Computed values

| formula | system | functional | smallest bonded Si–H distance [Å] | maximum Si–H bond length [Å] | d(Si–N) [Å] | perpendicular height above the outermost heavy atom of the adsorbate-free substrate [Å] |
|---|---|---|---|---|---|---|
| surface-hydroxylated (0001) α-Al₂O₃ (areal density of bridging OH = 15.3 nm⁻²) | Si atom (in a molecule with no bond to the surface; bonded to 2 H and 2 N) of intact adsorbed SiH2(NEt2)2, at a coverage of 0.73/nm² | r2SCAN+rVV10 | 1.48 | 1.49 | 1.72 | 4.9 |